{"compound": "hexagonal La2O3", "space_group": "P-3m1, no. 164", "system": "substitutional Pt on the La site (Pt_{La}), in the growth that favours it most, with chemical potentials relative to the elements of -0.49 eV for Pt and -7.53 eV for La", "method": "r²SCAN with HSE06 band edges", "remark": "an unsure finite-size correction; not checked against measurements", "formation energy with Fermi level at valence band top (charge +6) [eV]": -3.40}
{"compound": "Ge4SeS3", "space_group": "P-1", "system": "interstitial Pt, an ordered alloy, in the growth that favours it most, with chemical potentials relative to the elements of -1.48 eV for Pt", "method": "r²SCAN+rVV10 with HSE06 band edges", "remark": "a lower state may be missing; not checked against measurements", "formation energy with Fermi level at valence band top (charge +2) [eV]": 1.20, "formation energy with Fermi level at valence band top (charge +1) [eV]": 1.74, "formation energy with Fermi level at valence band top (charge 0) [eV]": 1.78, "formation energy with Fermi level in mid gap [eV]": 1.78}
{"compound": "ordered ZnSe0.25S0.75", "space_group": "P-43m, no. 215", "system": "Si in an interstitial position (Si_{i}), an ordered alloy, in the growth that favours it most, with chemical potentials relative to the elements of 0 eV for Si", "method": "r²SCAN with HSE06 band edges", "remark": "a lower state may be missing; an unsure finite-size correction; the guest may have taken a host atom's site; not checked against measurements", "formation energy with Fermi level at valence band top (charge +4) [eV]": -0.61}
{"compound": "ordered Mg0.75Cd0.25Te", "space_group": "P-43m, no. 215", "system": "H in an interstitial position (H_{i}), an ordered alloy, in the growth that favours it most, with chemical potentials relative to the elements of -0.71 eV for H", "method": "r²SCAN+rVV10 with HSE06 band edges", "remark": "a lower state may be missing; not checked against measurements", "formation energy with Fermi level at valence band top (charge +1) [eV]": 0.64, "formation energy with Fermi level at valence band top (charge -1) [eV]": 3.42, "formation energy with Fermi level in mid gap [eV]": 2.01}
{"compound": "monoclinic As2Se3", "system": "substitutional Co on the As site (Co_{As}), on the 4e site with 3 Se neighbours at a mean 2.42 Å, with chemical potentials relative to the elements of 0 eV for Co and 0 eV for As", "method": "r²SCAN+rVV10 with HSE06 band edges", "remark": "the defect may not keep this charge in a larger cell; not checked against measurements", "formation energy with Fermi level at valence band top (charge +3) [eV]": 1.25, "formation energy with Fermi level at valence band top (charge +2) [eV]": 0.72}
{"compound": "ordered Ga0.75Al0.25P", "space_group": "P-43m, no. 215", "system": "substitutional Au on the Al site (Au_{Al}), an ordered alloy, in the growth that favours it most, with chemical potentials relative to the elements of 0 eV for Au and -1.18 eV for Al", "method": "r²SCAN with HSE06 band edges", "remark": "not checked against measurements", "formation energy with Fermi level at valence band top (charge +2) [eV]": 1.92, "formation energy with Fermi level at valence band top (charge +1) [eV]": 1.54, "formation energy with Fermi level at valence band top (charge 0) [eV]": 1.85, "formation energy with Fermi level at valence band top (charge -1) [eV]": 2.71, "formation energy with Fermi level at valence band top (charge -2) [eV]": 3.94, "formation energy with Fermi level in mid gap [eV]": 1.57}
{"compound": "rhombohedral BaTiO3", "space_group": "R3m", "system": "interstitial Ta, in the growth that favours it most, with chemical potentials relative to the elements of 0 eV for Ta", "method": "r²SCAN with HSE06 band edges", "remark": "a lower state may be missing; the guest may have taken a host atom's site; not checked against measurements", "formation energy with Fermi level at valence band top (charge +4) [eV]": -8.53, "formation energy with Fermi level in mid gap [eV]": -0.61}
{"compound": "Zn2SnO4", "space_group": "P4122, no. 91", "system": "Ag in an interstitial position (Ag_{i}), in the growth that favours it most, with chemical potentials relative to the elements of 0 eV for Ag", "method": "r²SCAN with HSE06 band edges + a hydrogenic model with r²SCAN's band mass", "remark": "a lower state may be missing; not checked against measurements", "formation energy with Fermi level at valence band top (charge 0) [eV]": 4.07}
{"compound": "rhombohedral LaAlO3", "space_group": "R-3c", "system": "Br on O's site, in the growth that favours it most, with chemical potentials relative to the elements of -2.8 eV for Br and -5.45 eV for O", "method": "r²SCAN with HSE06 band edges + a hydrogenic model with r²SCAN's band mass", "remark": "not converged with the cell's size; not checked against measurements", "formation energy with Fermi level at valence band top (charge 0) [eV]": 6.84}
{"compound": "zinc-blende CdTe", "space_group": "F-43m, no. 216", "system": "Cl in an interstitial position (Cl_{i}), in the growth that favours it most, with chemical potentials relative to the elements of -1.62 eV for Cl", "method": "r²SCAN+rVV10 with HSE06 band edges", "remark": "a lower state may be missing; not checked against measurements", "formation energy with Fermi level at valence band top (charge +1) [eV]": 1.12, "formation energy with Fermi level at valence band top (charge 0) [eV]": 2.06, "formation energy with Fermi level at valence band top (charge -1) [eV]": 2.37, "formation energy with Fermi level in mid gap [eV]": 1.58}
{"compound": "1T-HfS2", "space_group": "P-3m1, no. 164", "system": "substitutional Se on the S site (Se_{S}), in the growth that favours it most, with chemical potentials relative to the elements of 0 eV for Se and -0.39 eV for S", "method": "r²SCAN+rVV10 with HSE06 band edges", "remark": "not checked against measurements", "formation energy with Fermi level at valence band top (charge +2) [eV]": 0.98, "formation energy with Fermi level at valence band top (charge 0) [eV]": 0.02, "formation energy with Fermi level in mid gap [eV]": 0.02}
{"compound": "GaAlSb2", "space_group": "P-4m2", "system": "Ru on Ga's site, an ordered alloy, in the growth that favours it most, with chemical potentials relative to the elements of -1.3 eV for Ru and -0.41 eV for Ga", "method": "r²SCAN+rVV10 with HSE06 band edges", "remark": "not checked against measurements", "formation energy with Fermi level at valence band top (charge +1) [eV]": 2.73, "formation energy with Fermi level at valence band top (charge 0) [eV]": 3.28, "formation energy with Fermi level at valence band top (charge -1) [eV]": 4.15, "formation energy with Fermi level at valence band top (charge -2) [eV]": 5.33, "formation energy with Fermi level at valence band top (charge -3) [eV]": 7.20, "formation energy with Fermi level in mid gap [eV]": 3.28}